| Formula | Symmetry | Case | Functional | Remark | Result |
|---|---|---|---|---|---|
| RhRu₅ | Pmm2 | +2% (001) biaxial strain | PBE | - | electronic DOS in a window of about ±0.4 eV centered on the Fermi energy 0.982 states/eV per atom; strain energy 21.16 meV/atom; direction-averaged in-plane stress σip (positive for tension) 11.67 GPa |
| PdPtMn₂ | Pmmm | [100] axis strained uniaxially by +3.6% | LDA | doubtful: the run may have ended in a false, metastable or unconverged electronic or spin state | electronic DOS in a window of about ±0.4 eV centered on the Fermi energy 0.622 states/eV per atom |
| ordered W₀.₅Mo₀.₅N | P3m1 | - | WC | - | electronic DOS in a window of about ±0.4 eV centered on the Fermi energy 0.398 states/eV per atom |
| PtSn₄Se₁₀ | P3̄m1 | [112̄0] axis strained uniaxially by +3% | r2SCAN+rVV10 | - | electronic DOS in a window of about ±0.4 eV centered on the Fermi energy 0.095 states/eV per atom; strain energy 6.870 meV/atom; uniaxial stress (tension positive) 2.816 GPa |